## Bi6TeO12 (R-3, rhombohedral), temperature: 900, bands: hse06, carriers: electrons, doping: 19
AMSET without the carriers' screening of phonons (r2SCAN's bands fitted to HSE06's, with spin-orbit coupling) results
electron mobility at 900 K (AMSET): 1 cm²/Vs
electron drift mobility along the second-best axis at T = 900 K from AMSET: 1 cm²/Vs
relative contribution of polar optical phonons to electron scattering in the pure crystal at 900 K: 94 %
polar optical phonon scattering rate of electrons in the pure crystal at 900 K: 808.9 per ps
AMSET-calculated mobility at 900 K for an electron concentration of 10¹⁹ cm⁻³: 1 cm²/Vs
electron conductivity σ_n at 900 K (10¹⁹ electrons/cm³, AMSET): 2 S/cm